Calculated properties

DD-r2SCAN gives the Ni(Ge) defect in tetragonal GeO2 (net spin 1 μB at charge -1 and 2 μB at charge -2) a configuration coordinate displacement ΔQ for the -1/-2 transition of 1.20 amu^½ Å and a largest atom displacement on changing charge state, -1/-2 of 0.11 Å.
r2SCAN predicts that the F(i)-Sb(Si) associate in diamond cubic Si (Fd-3m) (net spin 0 μB at charge +2 and 1 μB at charge +1) (remark: one charge is never the lowest (negative U); the pair isn't bound at some charges) has a configuration coordinate displacement ΔQ for the +2/+1 transition of 1.37 amu^½ Å and a largest atom displacement on changing charge state, +2/+1 of 0.15 Å.
HISS predicts that the V(O)-V(O) associate in ordered Hf0.5Zr0.5O2 (Pc) (on the O site with 2 Hf + 2 Zr neighbours at a mean 2.19 Å and the O site with 2 Hf + 2 Zr neighbours at a mean 2.19 Å, net spin 1 μB at charge -1 and 0 μB at charge -2, in a metastable form at charge -2) (remark: one charge is never the lowest (negative U)) has a configuration coordinate displacement ΔQ for the -1/-2 transition of 2.18 amu^½ Å and a largest atom displacement on changing charge state, -1/-2 of 0.15 Å.
DD-r2SCAN predicts that the W(Ga) defect in zinc-blende AsGa (net spin 2 μB at charge +1 and 1 μB at charge 0) (remark: the spin is unsure) has a configuration coordinate displacement ΔQ for the +1/0 transition of 1.08 amu^½ Å and a largest atom displacement on changing charge state, +1/0 of 0.04 Å.
HISS gives interstitial B in BN (F-43m) (net spin 0 μB at charge +1 and 1 μB at charge 0, in a metastable form at charge +1) a configuration coordinate displacement ΔQ for the +1/0 transition of 3.49 amu^½ Å and a largest atom displacement on changing charge state, +1/0 of 0.60 Å.
r2SCAN predicts that the C(O) defect in rutile O2Sn (P42/mnm) (net spin 1 μB at charge +5 and 0 μB at charge +4, in a metastable form at charge +5) (remark: it has rearranged away from the named sites; one charge is never the lowest (negative U); the same atoms are lower as another defect; an unsure charge correction; one charge would lose its carrier to a band) has a configuration coordinate displacement ΔQ for the +5/+4 transition of 4.22 amu^½ Å and a largest atom displacement on changing charge state, +5/+4 of 0.31 Å.
HISS predicts that the V(O)-V(O) associate in alpha-Al2O3 (net spin 0 μB at charge 0 and 1 μB at charge -1) has a configuration coordinate displacement ΔQ for the 0/-1 transition of 2.61 amu^½ Å and a largest atom displacement on changing charge state, 0/-1 of 0.31 Å.
HISS predicts that a vacancy of Si next to interstitial O in zinc-blende SiGe (F-43m) (an ordered alloy, net spin 1 μB at charge -1 and 0 μB at charge -2) (remark: the same atoms are lower as another defect) has a configuration coordinate displacement ΔQ for the -1/-2 transition of 2.36 amu^½ Å and a largest atom displacement on changing charge state, -1/-2 of 0.14 Å.